Simulation summary

We ran DFT (PBEsol) on LiNa2CuSe2 (space group P-6m2) and found that its computed largest Eg near the Fermi energy is 0.279 eV and its computed energy of the lowest unoccupied state relative to the highest occupied state is 0.279 eV.
When the As_Se defect in trigonal Ge₂SeSnTe₂ (space group P3m1) (1 in 4) is calculated with r2SCAN meta-GGA, the computed largest Eg near the Fermi energy is 0.268 eV and the computed energy of the lowest unoccupied state relative to the highest occupied state is 0.000 eV.